{"formula": "ZnFeP2O8", "sg": "P21/m", "xc": "r2SCAN+U", "mean on-site force constant Φii of Zn [N/m]": 155, "mean on-site force constant Φii of Fe [N/m]": 225, "mean on-site force constant Φii of P [N/m]": 806, "mean on-site force constant Φii of O [N/m]": 311}
{"formula": "KCaBr3", "sg": "Pnma", "xc": "r2SCAN+rVV10", "formation energy from the elements [eV/atom]": -2.20}
{"formula": "AlZr5Sb3", "sg": "P63/mcm", "xc": "DFT-r2SCAN", "u_rms of Zr along c at 298 K [angstrom]": 0.068, "root mean square atomic displacement (Zr, ⊥ c, 298 K) [angstrom]": 0.070, "u_rms of Al along c at 298 K [angstrom]": 0.077, "root mean square atomic displacement (Al, ⊥ c, 298 K) [angstrom]": 0.073, "u_rms of Sb along c at 298 K [angstrom]": 0.073, "root mean square atomic displacement (Sb, ⊥ c, 298 K) [angstrom]": 0.068}
{"formula": "AuP", "sg": "Imma", "case": "T = 300 K", "xc": "DFT-r2SCAN", "lattice thermal conductivity [W/m·K]": 15, "lattice contribution to thermal conductivity in the isotopically pure limit [W/m·K]": 15, "lattice thermal conductivity κL for 100 nm grains [W/m·K]": 7.9, "phonon thermal diffusivity [mm²/s]": 9.2, "isochoric heat capacity Cv [MJ/(m³ K)]": 1.59, "heat-capacity-weighted anharmonic phonon linewidth as a percentage of frequency": 1.3}
{"formula": "AgSb5O13", "sg": "Cmcm", "case": "T = 600 K", "xc": "DFT-r2SCAN", "median free path ℓ of the phonons that carry heat [nm]": 3.8, "v_median of heat-carrying phonons [km s⁻¹]": 2.4, "κ-weighted median phonon relaxation time [ps]": 1.6}
{"formula": "Dy2ZnS2O14Te2", "sg": "P-1", "xc": "DFT-r2SCAN", "remark": "without LO-TO splitting", "highest phonon wavenumber at q = 0 (without LO–TO splitting) [cm-1]": 1165}
{"formula": "ScRhSb", "sg": "F-43m", "xc": "DFT-r2SCAN", "⟨v_F²⟩^(1/2) [×10⁶ m/s]": 0.42, "ħω_ln [meV]": 16, "Allen–Dynes root-mean-square phonon frequency ω2 [meV]": 18, "λ⟨ω²⟩ [meV²]": 160, "phonon energy at which the cumulative electron-phonon coupling λ(ω) reaches half its total [meV]": 18, "ħω_max [meV]": 30}
{"formula": "SnTi3", "sg": "Cmcm", "xc": "DFT-r2SCAN", "rms vibrational amplitude of Ti in the a direction at 298 K [angstrom]": 0.088, "r.m.s. amplitude of vibration of titanium parallel to the b axis at 298 K [angstrom]": 0.081, "u_rms of Ti along c at 298 K [angstrom]": 0.076, "rms vibrational amplitude of Sn in the a direction at 298 K [angstrom]": 0.074, "r.m.s. amplitude of vibration of tin parallel to the b axis at 298 K [angstrom]": 0.073, "u_rms of Sn along c at 298 K [angstrom]": 0.072}
{"formula": "Ca2SrAs2", "sg": "P-3m1", "xc": "r2SCAN+rVV10", "rms vibrational amplitude of strontium along a single axis at T = 298 K [angstrom]": 0.111, "rms vibrational amplitude of calcium along a single axis at T = 298 K [angstrom]": 0.107, "rms vibrational amplitude of arsenic along a single axis at T = 298 K [angstrom]": 0.102}
{"formula": "BaHfF6 (barium hexafluorohafnate)", "sg": "Cmme", "xc": "DFT-HSE06", "high-frequency dielectric constant ε∞": 2.33, "refractive index (RI)": 1.53, "birefringence magnitude": 0.017, "normal-incidence reflectivity from ε∞": 0.043, "high-frequency polarizability α∞ [Å³ per formula unit]": 8.70}
{"formula": "hexagonal molybdenum(IV) telluride", "xc": "r2SCAN with spin–orbit coupling", "remark": "The undoped crystal's own electrons and holes change the coefficient by 10 μV/K or more up to 10¹⁹ per cm³ at 900 K, and the second set's often at heavier doping and lower temperature too. Those values, of which some even have their sign reversed, hang on the gap, and on giving electrons and holes the same relaxation time. r2SCAN usually makes a gap too narrow. HSE06 gives these bands a gap of 1.15 eV", "intrinsic Saa(600 K) [μV/K]": -203, "intrinsic Saa(900 K) [μV/K]": -110, "Seebeck coefficient Sc of the undoped material at 600 K [μV/K]": -551, "Seebeck coefficient Sc of the undoped material at 900 K [μV/K]": -432}
{"formula": "ZnK2Te2", "sg": "Ibam", "case": "conduction electrons", "xc": "HSE06 with spin–orbit coupling", "Seebeck coefficient (1e+18 cm⁻³ doping, 600 K) [μV/K]": -595, "Seebeck coefficient (1e+19 cm⁻³ doping, 600 K) [μV/K]": -397, "Seebeck coefficient (1e+20 cm⁻³ doping, 600 K) [μV/K]": -208, "Seebeck coefficient (1e+21 cm⁻³ doping, 600 K) [μV/K]": -87}
{"formula": "iron metagermanate clinopyroxene", "xc": "r2SCAN+U", "rms vibrational amplitude of O in the a direction at 298 K [angstrom]": 0.085, "r.m.s. amplitude of vibration of oxygen parallel to the b axis at 298 K [angstrom]": 0.085, "u_rms of O along c at 298 K [angstrom]": 0.080}
{"formula": "Ni3MgCa4Si8O24", "sg": "C2", "xc": "DFT-HSE06", "high-frequency dielectric constant ε∞": 2.98, "refractive index (RI)": 1.73, "birefringence magnitude": 0.037, "normal-incidence reflectivity from ε∞": 0.071, "high-frequency polarizability α∞ [Å³ per formula unit]": 41.5}
{"formula": "Ag3AsO4", "sg": "C2/c", "xc": "DFT-r2SCAN", "rms vibrational amplitude of silver along a single axis at T = 298 K [angstrom]": 0.147, "rms vibrational amplitude of arsenic along a single axis at T = 298 K [angstrom]": 0.113, "rms vibrational amplitude of oxygen along a single axis at T = 298 K [angstrom]": 0.139}
{"formula": "CrAg2F6", "sg": "P-1", "xc": "r2SCAN+U", "mean on-site force constant Φii of Ag [N/m]": 67, "mean on-site force constant Φii of Cr [N/m]": 521, "mean on-site force constant Φii of F [N/m]": 103}
{"formula": "UBa2Cs3Se6", "sg": "C2/m", "case": "T = 300 K", "xc": "r2SCAN+rVV10", "cutoff frequency for 50% of the phonon heat transport [cm-1]": 28, "cutoff frequency for 90% of the phonon heat transport [cm-1]": 82}
{"formula": "Ag3PSe4", "sg": "Pmn21", "xc": "DFT-r2SCAN", "remark": "signs depend on the cell's orientation", "second-harmonic generation coefficient d32 [pm/V]": 20.2, "second-harmonic generation coefficient d33 [pm/V]": -10.5, "second-harmonic generation coefficient d31 [pm/V]": 8.64}
{"formula": "MgCu2SiSe3S", "sg": "Cm", "xc": "DFT-r2SCAN", "remark": "signs depend on the cell's orientation", "e31 component of the piezoelectric stress tensor [C/m2]": -0.17, "e32 component of the piezoelectric stress tensor [C/m2]": 0.23, "e33 component of the piezoelectric stress tensor [C/m2]": 0.09, "e35 component of the piezoelectric stress tensor [C/m2]": 0.02}
{"formula": "AuScGe", "sg": "F-43m", "case": "T = 600 K", "xc": "DFT-r2SCAN", "cutoff frequency for 50% of the phonon heat transport [cm-1]": 43, "cutoff frequency for 90% of the phonon heat transport [cm-1]": 68}
{"formula": "TaMnO4", "sg": "C2/m", "xc": "r2SCAN+U", "average phonon frequency of the Mn atoms [cm-1]": 274, "average phonon frequency of the Ta atoms [cm-1]": 188, "average phonon frequency of the O atoms [cm-1]": 448}
{"formula": "CuAg3S2", "sg": "I41/a", "case": "conduction electrons", "xc": "HSE06 with spin–orbit coupling", "maximum power factor divided by relaxation time at 300 K [×10¹⁰ W/(m K² s)]": 8.8, "maximum power factor divided by relaxation time at 600 K [×10¹⁰ W/(m K² s)]": 26, "maximum power factor divided by relaxation time at 900 K [×10¹⁰ W/(m K² s)]": 45}
{"formula": "K3P11", "sg": "Pbcn", "xc": "r2SCAN+rVV10", "rms vibrational amplitude of K in the a direction at 298 K [angstrom]": 0.176, "r.m.s. amplitude of vibration of potassium parallel to the b axis at 298 K [angstrom]": 0.185, "u_rms of K along c at 298 K [angstrom]": 0.196, "rms vibrational amplitude of P in the a direction at 298 K [angstrom]": 0.169, "r.m.s. amplitude of vibration of phosphorus parallel to the b axis at 298 K [angstrom]": 0.174, "u_rms of P along c at 298 K [angstrom]": 0.161}
{"formula": "TiRhMnSe4", "sg": "Cm", "case": "T = 300 K", "xc": "DFT-r2SCAN", "50% quantile of the κL-weighted phonon frequency distribution for a 100 nm grain size [cm-1]": 55, "90% quantile of the κL-weighted phonon frequency distribution for a 100 nm grain size [cm-1]": 122}
{"formula": "VTaO5", "sg": "P4/n", "xc": "DFT-r2SCAN", "average phonon frequency of the Ta atoms [cm-1]": 167, "average phonon frequency of the V atoms [cm-1]": 428, "average phonon frequency of the O atoms [cm-1]": 436}
{"formula": "huntite-type YSc3B4O12", "xc": "DFT-r2SCAN", "electron Fröhlich parameter αe": 8.49, "Fröhlich coupling constant α for holes": 5.76, "average LO phonon energy [meV]": 70}
{"formula": "CaAg2PdF6", "sg": "C2/m", "case": "electrons", "xc": "r2SCAN with spin–orbit coupling", "remark": "The undoped crystal's own electrons and holes change the coefficient by 10 μV/K or more up to 10¹⁸ per cm³ at 900 K, and the second set's often at heavier doping and lower temperature too. Those values hang on the gap, and on giving electrons and holes the same relaxation time. r2SCAN usually makes a gap too narrow. HSE06 gives these bands a gap of 3.35 eV; The electrons are so heavy that they may hop rather than move in bands, which the calculation assumes", "Seebeck coefficient (1e+18 cm⁻³ doping, 300 K) [μV/K]": -814, "Seebeck coefficient (1e+19 cm⁻³ doping, 300 K) [μV/K]": -616, "Seebeck coefficient (1e+20 cm⁻³ doping, 300 K) [μV/K]": -417, "Seebeck coefficient (1e+21 cm⁻³ doping, 300 K) [μV/K]": -217}
{"formula": "InSeF", "sg": "C2/m", "xc": "r2SCAN and r2SCAN+rVV10", "highest LO frequency of the IR-active modes [cm-1]": 454}
{"formula": "HgTlAsS3", "sg": "Cmce", "case": "T = 300 K", "xc": "r2SCAN+rVV10", "cutoff frequency for 50% of the phonon heat transport [cm-1]": 22, "cutoff frequency for 90% of the phonon heat transport [cm-1]": 108}
{"formula": "MnCaB2O5", "sg": "P21/c", "xc": "DFT-HSE06", "high-frequency dielectric constant ε∞": 2.96, "refractive index (RI)": 1.72, "birefringence magnitude": 0.048, "normal-incidence reflectivity from ε∞": 0.070, "high-frequency polarizability α∞ [Å³ per formula unit]": 9.23}
{"formula": "AlSc2F9", "sg": "P-3m1", "xc": "DFT-r2SCAN", "highest LO frequency of the IR-active modes [cm-1]": 729}
{"formula": "In2Mg4N", "sg": "I41/amd", "xc": "DFT-r2SCAN", "λ": 0.16, "proportion of the total e-ph coupling strength λ carried by the three lowest-lying branches [%]": 11, "critical temperature for superconductivity [K]": 0.00, "anisotropic Tc [K]": 0.00, "phonon-enhanced Sommerfeld coefficient [mJ/(K² mol of formula units)]": 2.6, "electronic density of states N(EF) for both spin directions [per eV per atom]": 0.14}